## non-crystalline In-Ga oxide of metal composition In:Ga = 1:5, O vacancy (charge +1; the missing O was bonded to 3 Ga; nearest metals Ga at 1.5 Å, Ga at 2.4 Å, Ga at 2.7 Å, Ga at 2.8 Å and Ga at 3.1 Å)
HSE06 on r²SCAN geometries results
remark: not checked against measurements; a learned potential made the glass; it may ionize in a larger cell; this form is never the stable one in HSE06
overall ESR hyperfine broadening from In, Ga and H nuclei (standard deviation σ): 150.5 mT
residual In, Ga and H hyperfine-induced ESR width without the dominant nucleus (SD of the full spectrum about its centre): 37.7 mT
unpaired-spin participation ratio relative to the cell size (about 180 atoms): 0.025

## CH₃NC(CH₃)NCH₂O adsorbed on the Cu (111) facet
r²SCAN+rVV10//rev-vdW-DF2 results
remark: the same calculation in rev-vdW-DF2 missed its lab check
ΔE_f [CH₄(g)/NH₃(g)/H₂O(g)/H₂(g) reference]: 4.76 eV